compound  space group  system  functional  surface energy [J m-2]
Sc5CO4  I4/m  (310) surface  r²SCAN  1.34
Sr2W6P9  P-62m  (0001) surface  GGA-PBE  0.64